Computed values

compound, space group, functional, avg. Bader charge (Sb) [e], avg. Bader charge (O) [e]
Sb2O5, "Cmmm, orthorhombic", DFT (r2SCAN), 3.23, -1.29